Simulation summary

Within r²SCAN-D4/SMD//B3LYP-D4 with no outer waters, the aqueous half-reaction [VO(H2O)5]²⁺ + H⁺ + e⁻ ⇌ [V(OH)(H2O)5]²⁺ (remark: the same calculation in ωB97M-V/SMD missed its lab check; the method's mean absolute error on like measurements is 0.26 V) is found to have a standard reduction potential vs SHE of 0.17 V.
the aqueous half-reaction [SnCl2(OH)2(H2O)2] + 2 e⁻ ⇌ [SnCl2(OH)2]²⁻ + 2 H2O was studied in ωB97M-V/SMD//B3LYP-D4 with no outer waters and a literature proton hydration energy (remark: this method missed its lab check; the method's mean absolute error on like measurements is 0.49 V), where its standard reduction potential vs SHE equals -0.04 V.